First-principles data

Au7 Si2 (P-3m1, No. 164) by WC => DOS near E$_{F}$ (about ±0.2 eV) 0.320 states/eV per atom
L10 PdHg by LDA (VWN) => DOS near E$_{F}$ (about ±0.2 eV) 0.276 states/eV per atom, mean carrier speed at the Fermi energy 9.761 10⁵ m/s
Au6 In1 Sb1 (Pmm2, No. 25), -1.5% uniaxial strain along [100] by r²SCAN (remark: doubtful: the k-mesh, or the interpolation on it, may be too coarse) => DOS near E$_{F}$ (about ±0.2 eV) 0.301 states/eV per atom
Pt2Sn3 (P21/m) by BEEF-vdW => DOS near E$_{F}$ (about ±0.2 eV) 0.410 states/eV per atom
α-tungsten carbide, -3% uniaxial strain along [11-20] by SOGGA => DOS near E$_{F}$ (about ±0.2 eV) 0.134 states/eV per atom, strain energy per atom 20.25 meV/atom, uniaxial stress (+ tensile, − compressive) -21.83 GPa
Ge2 Mo3 Si1 Zr3 (P-62m, No. 189) by HSE06 => DOS near E$_{F}$ (about ±0.2 eV) 0.668 states/eV per atom
Ni6 Sn1 Sr2 (C2/m, No. 12), -1% uniaxial strain along [100] by HSE06 => DOS near E$_{F}$ (about ±0.2 eV) 0.293 states/eV per atom, strain energy per atom 0.186 meV/atom, uniaxial stress (+ tensile, − compressive) -0.535 GPa
Ge1 Ti1 Zr1 (P-62m, No. 189), at 10 GPa by PBEsol => DOS near E$_{F}$ (about ±0.2 eV) 0.635 states/eV per atom